DFT-r2SCAN gives an O atom (bonded to 1 Ga and 2 Zn; 2.58 Å from the defect) at interstitial H (charge -1; as H on metal; nearest metals Zn at 1.7 Å, Zn at 1.9 Å, In at 2.2 Å, Ga at 2.7 Å and Ga at 3.1 Å) in amorphous InGaZnO4 generated with a cooling rate of 3 K/ps (remark: not checked against measurements; a learned potential made the glass; usually not the lowest form at this charge; includes a lasting rearrangement of the glass; without the cell's charged background, about 0.2 eV higher per unit of positive charge; with the core hole its sign may differ) an O 1s binding energy shift without final-state effects, relative to the O average in the defect-free film of -0.42 eV and an initial-state contribution to the O 1s binding energy shift, referenced to the same atom with no defect present of -0.13 eV.